Relaxed structures from a DFT study of Ir on Si's site at the perfect 60° dislocation in Si (Fd-3m)

They can include metastable forms and reference structures, such as a clean host or a free molecule. Learned potentials proposed many of the starting structures, and made any amorphous part.

The defect in the dipole's cell (IrSi575), relaxed in r2SCAN:
576
Lattice="18.2425 -18.9558 -1.0481 21.6862 18.9558 0.6063 0 0 15.3992" pbc="T T T"
Si 23.954 -0.364 -0.224
Si 26.138 0.509 -0.228
Si 17.63 -2.759 -0.067
Si 19.817 -16.2 0.011
Si 22.103 -15.4 0.022
Si 20.059 -6.711 0.046
Si 22.273 -5.908 0.042
Si 15.479 -3.595 0.003
Si 22.127 -3.537 -0.044
Si 24.344 -2.715 -0.029
Si 15.47 -15.43 0.065
Si 15.633 -13.079 0.136
Si 22.272 -13.031 0.07
Si 24.547 -12.265 0.109
Si 17.84 -12.247 0.088
Si 17.893 -9.886 0.105
Si 24.597 -9.869 0.105
Si 20.105 -9.077 0.079
Si 13.5 -6.833 0.145
Si 26.85 -6.634 0.114
Si 15.642 -5.949 0.084
Si 29.103 -3.258 0.124
Si 11.299 -3.178 0.141
Si 13.538 -9.152 0.175
Si 26.852 -9.063 0.162
Si 29.097 -5.725 0.178
Si 11.339 -9.887 0.345
Si 10.892 -0.93 0.329
Si 31.541 -2.61 0.369
Si 9.129 -6.145 0.481
Si 38.789 -0.422 0.517
Si 32.226 -0.296 0.475
Si 34.501 0.403 0.53
Si 6.915 -6.791 0.604
Si 9.145 -3.859 0.589
Si 34.936 2.737 0.727
Si 4.992 -2.747 0.757
Si 30.793 3.835 0.905
Si 33.018 6.763 0.886
Si 5.433 -0.411 0.97
Si 7.708 0.311 1.038
Si 1.14 0.412 0.976
Si 30.804 6.117 1.019
Si 8.398 2.621 1.132
Si 28.6 9.858 1.137
Si 29.167 0.77 1.331
Si 28.676 3.034 1.298
Si 10.841 3.292 1.339
Si 10.841 5.747 1.293
Si 26.46 6.782 1.308
Si 13.086 9.065 1.312
Si 26.407 9.107 1.295
Si 24.305 13.064 1.348
Si 17.678 5.913 1.43
Si 24.3 5.942 1.394
Si 13.094 6.638 1.357
Si 19.89 6.709 1.427
Si 19.837 9.074 1.4
Si 15.343 9.866 1.374
Si 22.049 9.878 1.374
Si 22.097 12.238 1.396
Si 15.388 12.261 1.374
Si 17.663 13.024 1.415
Si 24.459 15.417 1.421
Si 15.624 2.727 1.49
Si 22.315 2.749 1.535
Si 17.834 3.548 1.508
Si 24.459 3.596 1.478
Si 17.828 15.394 1.467
Si 20.114 16.19 1.478
Si 13.977 -0.455 1.67
Si 20.577 -0.404 1.7
Si 16.117 0.39 1.655
Si 22.77 0.411 1.689
Si 27.203 -0.289 1.813
Si 18.75 -15.4 1.947
Si 18.764 -3.56 1.873
Si 25.553 -3.495 1.933
Si 14.377 -2.806 1.922
Si 20.952 -2.754 1.858
Si 16.512 -16.237 1.971
Si 18.926 -13.038 2.003
Si 21.165 -12.236 1.996
Si 21.22 -9.867 2.004
Si 16.798 -9.093 2.036
Si 23.458 -9.076 2.019
Si 16.743 -6.739 2.009
Si 23.424 -6.696 1.98
Si 18.928 -5.922 1.962
Si 25.657 -5.879 2.016
Si 12.364 -3.906 2.046
Si 27.789 -2.606 1.999
Si 14.579 -12.258 2.07
Si 14.615 -9.922 2.097
Si 27.975 -9.914 2.106
Si 30.228 -6.606 2.128
Si 12.435 -6.189 2.122
Si 32.521 -5.876 2.249
Si 10.235 -9.165 2.306
Si 32.642 -3.49 2.289
Si 10.23 -6.865 2.368
Si 34.987 -2.758 2.355
Si 31.266 0.677 2.38
Si 8.126 -2.951 2.548
Si 35.503 -0.427 2.45
Si 37.769 0.38 2.464
Si 5.867 -5.967 2.551
Si 5.94 -3.639 2.651
Si 33.965 3.619 2.678
Si 10.845 -0.896 2.774
Si 31.767 2.937 2.775
Si 34.061 5.947 2.782
Si 2.186 -0.397 2.902
Si 4.474 0.406 2.938
Si 8.567 -0.668 2.959
Si 4.95 2.744 2.995
Si 29.713 6.827 2.983
Si 29.695 9.128 3.041
Si 7.297 3.468 3.059
Si 7.419 5.86 3.091
Si 27.556 6.015 3.226
Si 9.708 6.604 3.194
Si 11.962 9.912 3.216
Si 25.317 9.921 3.213
Si 12.148 2.626 3.318
Si 27.665 3.685 3.314
Si 14.285 5.879 3.302
Si 16.52 6.694 3.341
Si 23.194 6.734 3.315
Si 16.481 9.074 3.307
Si 23.137 9.086 3.294
Si 18.721 9.862 3.324
Si 18.772 12.231 3.337
Si 25.349 12.251 3.256
Si 21.013 13.031 3.331
Si 25.561 2.794 3.415
Si 14.396 3.496 3.378
Si 21.178 3.557 3.438
Si 21.01 5.917 3.357
Si 21.188 15.392 3.393
Si 23.433 16.22 3.374
Si 12.69 0.307 3.498
Si 18.994 2.749 3.455
Si 17.235 -0.419 3.616
Si 19.405 0.403 3.6
Si 23.912 -0.392 3.674
Si 26.069 0.48 3.703
Si 15.491 -3.599 3.847
Si 22.112 -3.552 3.807
Si 17.639 -2.763 3.787
Si 24.327 -2.739 3.826
Si 19.817 -16.197 3.863
Si 15.467 -15.432 3.908
Si 22.1 -15.394 3.872
Si 22.27 -13.027 3.92
Si 17.84 -12.251 3.937
Si 20.102 -9.083 3.928
Si 20.052 -6.717 3.893
Si 15.643 -5.954 3.938
Si 22.265 -5.92 3.891
Si 11.221 -2.996 3.854
Si 15.631 -13.077 3.977
Si 24.544 -12.264 3.957
Si 17.89 -9.89 3.954
Si 24.593 -9.87 3.953
Si 26.85 -9.071 4.012
Si 13.514 -6.871 4.048
Si 26.842 -6.646 3.965
Si 29.095 -5.759 4.03
Si 29.086 -3.31 3.978
Si 13.544 -9.182 4.054
Si 11.338 -9.906 4.2
Si 31.519 -2.648 4.206
Si 9.137 -6.097 4.319
Si 32.127 -0.326 4.29
Si 6.923 -6.757 4.448
Si 9.137 -3.798 4.413
Si 38.804 -0.429 4.378
Si 34.442 0.401 4.364
Si 5.015 -2.748 4.623
Si 34.928 2.733 4.572
Si 33.014 6.742 4.74
Si 1.131 0.416 4.824
Si 30.805 3.78 4.771
Si 5.53 -0.422 4.862
Si 30.8 6.078 4.869
Si 7.876 0.29 4.976
Si 8.43 2.627 4.993
Si 28.6 9.891 4.986
Si 10.847 5.751 5.147
Si 26.432 6.843 5.114
Si 26.397 9.156 5.12
Si 10.856 3.3 5.197
Si 24.296 5.944 5.236
Si 13.098 6.64 5.207
Si 13.088 9.066 5.162
Si 15.345 9.861 5.226
Si 22.048 9.883 5.225
Si 22.097 12.243 5.249
Si 15.393 12.253 5.228
Si 24.31 13.06 5.206
Si 15.61 2.726 5.336
Si 28.716 2.966 5.291
Si 24.45 3.591 5.32
Si 17.673 5.911 5.28
Si 19.886 6.708 5.278
Si 19.836 9.075 5.25
Si 17.666 13.017 5.267
Si 17.835 15.384 5.32
Si 24.473 15.416 5.284
Si 20.117 16.185 5.33
Si 22.301 2.753 5.375
Si 17.825 3.542 5.357
Si 13.846 -0.501 5.49
Si 20.542 -0.413 5.548
Si 16.014 0.378 5.485
Si 22.702 0.408 5.537
Si 18.76 -3.57 5.727
Si 20.944 -2.76 5.71
Si 27.246 -0.322 5.671
Si 16.506 -16.234 5.82
Si 18.747 -15.403 5.799
Si 21.163 -12.24 5.849
Si 23.417 -6.703 5.832
Si 18.931 -5.929 5.814
Si 12.292 -3.738 5.808
Si 25.54 -3.507 5.787
Si 14.379 -2.809 5.758
Si 18.923 -13.042 5.855
Si 14.591 -12.276 5.926
Si 21.216 -9.871 5.855
Si 16.8 -9.096 5.887
Si 23.455 -9.083 5.871
Si 16.747 -6.741 5.86
Si 12.388 -6.063 5.937
Si 25.652 -5.889 5.87
Si 27.788 -2.64 5.852
Si 14.628 -9.95 5.957
Si 27.974 -9.915 5.958
Si 30.23 -6.614 5.983
Si 10.24 -9.146 6.146
Si 32.521 -5.876 6.098
Si 32.642 -3.489 6.139
Si 10.222 -6.843 6.207
Si 34.988 -2.76 6.201
Si 35.479 -0.425 6.285
Si 37.757 0.382 6.306
Si 31.374 0.648 6.267
Si 5.883 -5.958 6.409
Si 8.188 -2.95 6.422
Si 29.091 0.88 6.398
Si 5.984 -3.628 6.516
Si 33.994 3.622 6.538
Si 31.807 2.935 6.645
Si 34.07 5.948 6.636
Si 2.161 -0.395 6.74
Si 4.432 0.416 6.752
Si 4.946 2.748 6.838
Si 29.708 6.845 6.817
Si 8.77 -0.725 6.916
Si 7.295 3.481 6.9
Si 7.417 5.868 6.937
Si 29.701 9.145 6.879
Si 27.501 6.167 7.047
Si 9.707 6.607 7.043
Si 27.576 3.886 7.093
Si 23.14 9.089 7.142
Si 11.964 9.907 7.069
Si 25.328 9.907 7.077
Si 25.364 12.245 7.113
Si 12.152 2.595 7.178
Si 25.558 2.794 7.245
Si 14.393 3.485 7.233
Si 14.283 5.871 7.154
Si 21.011 5.917 7.207
Si 16.518 6.688 7.194
Si 23.195 6.737 7.161
Si 16.48 9.069 7.16
Si 18.718 9.859 7.176
Si 18.769 12.229 7.191
Si 21.009 13.029 7.185
Si 21.18 15.39 7.247
Si 23.418 16.221 7.219
Si 18.99 2.749 7.302
Si 21.174 3.557 7.286
Si 17.21 -0.419 7.437
Si 12.757 0.281 7.422
Si 19.383 0.4 7.44
Si 23.815 -0.403 7.498
Si 25.955 0.441 7.484
Si 17.625 -2.76 7.632
Si 19.815 -16.202 7.717
Si 22.102 -15.403 7.725
Si 20.048 -6.722 7.747
Si 22.26 -5.925 7.744
Si 15.475 -3.597 7.702
Si 22.104 -3.559 7.657
Si 24.312 -2.738 7.674
Si 15.473 -15.436 7.769
Si 15.631 -13.084 7.839
Si 22.271 -13.034 7.772
Si 17.837 -12.252 7.79
Si 24.545 -12.27 7.81
Si 17.888 -9.892 7.806
Si 24.593 -9.874 7.806
Si 20.099 -9.086 7.78
Si 13.499 -6.834 7.844
Si 26.843 -6.647 7.817
Si 15.641 -5.951 7.784
Si 29.093 -3.306 7.834
Si 11.3 -3.177 7.841
Si 13.538 -9.152 7.875
Si 26.85 -9.073 7.864
Si 29.096 -5.758 7.883
Si 11.339 -9.884 8.044
Si 10.895 -0.928 8.028
Si 31.535 -2.639 8.06
Si 9.129 -6.143 8.182
Si 38.779 -0.422 8.241
Si 32.211 -0.329 8.194
Si 34.488 0.392 8.24
Si 6.914 -6.787 8.305
Si 9.145 -3.857 8.289
Si 34.94 2.727 8.433
Si 4.992 -2.747 8.458
Si 30.789 3.836 8.599
Si 33.02 6.766 8.582
Si 5.434 -0.411 8.671
Si 7.709 0.311 8.738
Si 1.135 0.41 8.688
Si 30.805 6.121 8.707
Si 29.035 0.919 8.846
Si 8.398 2.621 8.832
Si 28.597 9.864 8.84
Si 28.624 3.168 9.006
Si 10.842 3.291 9.039
Si 10.841 5.745 8.993
Si 26.434 6.818 9.023
Si 13.088 9.06 9.012
Si 26.396 9.134 9
Si 17.677 5.913 9.131
Si 24.288 5.943 9.085
Si 13.095 6.635 9.056
Si 19.89 6.71 9.128
Si 19.837 9.074 9.1
Si 15.344 9.863 9.077
Si 22.049 9.878 9.076
Si 22.097 12.238 9.098
Si 15.39 12.258 9.082
Si 17.664 13.023 9.12
Si 24.306 13.061 9.05
Si 24.46 15.414 9.122
Si 15.622 2.727 9.191
Si 22.299 2.75 9.225
Si 17.831 3.547 9.21
Si 24.446 3.594 9.155
Si 17.826 15.393 9.179
Si 20.112 16.189 9.185
Si 13.977 -0.455 9.373
Si 20.52 -0.414 9.407
Si 27.168 -0.295 9.42
Si 16.117 0.39 9.36
Si 22.69 0.405 9.402
Si 18.754 -3.568 9.574
Si 25.542 -3.495 9.632
Si 14.377 -2.807 9.623
Si 20.938 -2.76 9.56
Si 16.503 -16.239 9.68
Si 18.744 -15.402 9.651
Si 18.923 -13.041 9.705
Si 21.163 -12.238 9.697
Si 21.218 -9.87 9.705
Si 16.792 -9.1 9.736
Si 23.456 -9.079 9.72
Si 16.737 -6.746 9.71
Si 23.42 -6.698 9.681
Si 18.921 -5.929 9.664
Si 25.654 -5.881 9.717
Si 12.364 -3.907 9.746
Si 27.782 -2.606 9.689
Si 14.567 -12.266 9.77
Si 14.607 -9.929 9.797
Si 27.974 -9.919 9.808
Si 30.23 -6.622 9.833
Si 12.435 -6.19 9.822
Si 10.234 -9.166 10.006
Si 32.516 -5.872 9.954
Si 32.626 -3.481 10.005
Si 31.133 0.698 10.011
Si 10.23 -6.866 10.068
Si 34.972 -2.754 10.062
Si 8.127 -2.951 10.248
Si 35.438 -0.416 10.192
Si 37.728 0.382 10.181
Si 5.867 -5.967 10.254
Si 5.941 -3.64 10.352
Si 33.944 3.605 10.371
Si 10.847 -0.896 10.474
Si 31.742 2.923 10.469
Si 34.048 5.935 10.479
Si 2.19 -0.4 10.605
Si 4.478 0.405 10.639
Si 8.569 -0.669 10.658
Si 4.951 2.743 10.697
Si 29.71 6.821 10.678
Si 29.696 9.123 10.738
Si 7.298 3.467 10.76
Si 7.419 5.859 10.792
Si 27.54 6.045 10.928
Si 9.708 6.601 10.895
Si 11.964 9.902 10.917
Si 25.315 9.923 10.929
Si 12.149 2.626 11.02
Si 27.643 3.727 11.034
Si 14.286 5.878 11.004
Si 16.521 6.692 11.044
Si 23.195 6.728 11.017
Si 16.482 9.072 11.011
Si 23.138 9.082 10.994
Si 18.722 9.86 11.026
Si 18.773 12.229 11.04
Si 25.348 12.251 10.962
Si 21.014 13.029 11.034
Si 25.546 2.808 11.084
Si 14.397 3.495 11.081
Si 21.178 3.558 11.138
Si 21.009 5.917 11.06
Si 21.19 15.39 11.096
Si 23.435 16.217 11.075
Si 12.691 0.307 11.2
Si 18.994 2.748 11.156
Si 17.229 -0.421 11.328
Si 23.883 -0.393 11.339
Si 19.396 0.402 11.319
Si 26.029 0.491 11.307
Si 15.488 -3.603 11.548
Si 22.109 -3.552 11.505
Si 17.636 -2.766 11.49
Si 24.322 -2.732 11.523
Si 19.816 -16.198 11.563
Si 15.442 -15.436 11.609
Si 22.099 -15.394 11.572
Si 22.27 -13.027 11.62
Si 17.832 -12.254 11.638
Si 20.099 -9.084 11.628
Si 20.051 -6.718 11.593
Si 15.638 -5.96 11.639
Si 22.264 -5.919 11.592
Si 11.221 -2.997 11.555
Si 15.62 -13.081 11.678
Si 24.543 -12.263 11.657
Si 17.886 -9.892 11.655
Si 24.593 -9.87 11.654
Si 26.848 -9.071 11.712
Si 13.508 -6.881 11.749
Si 26.841 -6.646 11.665
Si 29.091 -5.764 11.724
Si 29.083 -3.322 11.665
Si 13.533 -9.194 11.754
Si 11.325 -9.927 11.898
Si 31.482 -2.619 11.907
Si 9.138 -6.098 12.02
Si 31.904 -0.255 12.045
Si 6.925 -6.763 12.148
Si 9.138 -3.8 12.114
Si 38.798 -0.428 12.075
Si 34.306 0.419 12.087
Si 5.017 -2.749 12.324
Si 34.894 2.732 12.278
Si 32.989 6.715 12.438
Si 1.128 0.416 12.521
Si 30.745 3.721 12.464
Si 5.536 -0.423 12.561
Si 30.774 6.027 12.561
Si 7.88 0.29 12.676
Si 8.432 2.627 12.693
Si 28.603 9.884 12.686
Si 10.847 5.751 12.848
Si 26.443 6.832 12.84
Si 26.402 9.147 12.832
Si 28.672 2.783 12.909
Si 10.857 3.3 12.898
Si 24.303 5.94 12.938
Si 13.098 6.639 12.909
Si 13.088 9.065 12.865
Si 15.344 9.864 12.927
Si 22.05 9.877 12.927
Si 22.099 12.238 12.95
Si 15.39 12.257 12.93
Si 24.311 13.059 12.911
Si 15.613 2.726 13.039
Si 24.46 3.587 13.019
Si 17.675 5.909 12.982
Si 19.889 6.706 12.981
Si 19.837 9.072 12.952
Si 17.665 13.019 12.967
Si 17.829 15.386 13.021
Si 24.475 15.415 12.985
Si 20.113 16.185 13.028
Si 22.31 2.755 13.073
Si 17.83 3.541 13.061
Si 13.845 -0.501 13.194
Si 27.33 -0.236 13.179
Si 16.013 0.378 13.193
Si 22.745 0.416 13.242
Si 20.574 -0.407 13.257
Si 18.766 -3.566 13.428
Si 20.951 -2.755 13.412
Si 16.497 -16.233 13.515
Si 18.742 -15.401 13.496
Si 21.164 -12.235 13.547
Si 23.429 -6.686 13.531
Si 18.933 -5.926 13.514
Si 12.292 -3.74 13.509
Si 25.565 -3.467 13.477
Si 14.379 -2.81 13.46
Si 27.817 -2.569 13.516
Si 18.923 -13.039 13.553
Si 14.581 -12.277 13.625
Si 21.221 -9.864 13.555
Si 16.799 -9.095 13.586
Si 23.461 -9.071 13.57
Si 16.748 -6.739 13.56
Si 12.387 -6.065 13.637
Si 25.666 -5.861 13.566
Si 14.626 -9.951 13.656
Si 27.975 -9.911 13.657
Si 30.227 -6.604 13.684
Si 10.239 -9.153 13.845
Si 32.516 -5.859 13.794
Si 32.627 -3.466 13.836
Si 10.222 -6.849 13.906
Si 34.977 -2.749 13.896
Si 35.449 -0.411 13.962
Si 37.739 0.385 13.992
Si 5.884 -5.961 14.108
Si 8.188 -2.951 14.122
Si 31.084 0.675 14.089
Si 5.984 -3.631 14.215
Si 33.958 3.62 14.238
Si 34.06 5.942 14.337
Si 2.166 -0.394 14.432
Si 4.436 0.417 14.448
Ir 28.821 0.963 14.363
Si 31.771 2.917 14.356
Si 4.949 2.749 14.537
Si 29.717 6.83 14.515
Si 8.768 -0.726 14.616
Si 7.297 3.482 14.599
Si 7.418 5.869 14.636
Si 29.704 9.131 14.577
Si 27.537 6.089 14.745
Si 9.708 6.61 14.743
Si 27.635 3.782 14.762
Si 23.145 9.083 14.844
Si 11.963 9.915 14.769
Si 25.332 9.902 14.783
Si 25.366 12.241 14.816
Si 12.152 2.595 14.878
Si 14.394 3.486 14.933
Si 14.283 5.871 14.855
Si 21.018 5.914 14.91
Si 16.518 6.688 14.893
Si 23.203 6.729 14.866
Si 16.479 9.069 14.859
Si 18.718 9.858 14.875
Si 18.769 12.227 14.889
Si 21.009 13.027 14.882
Si 21.181 15.388 14.942
Si 23.419 16.223 14.916
Si 19.002 2.749 15.005
Si 25.563 2.821 14.965
Si 21.189 3.554 14.991
Si 17.226 -0.416 15.139
Si 12.753 0.28 15.122
Si 19.405 0.401 15.144
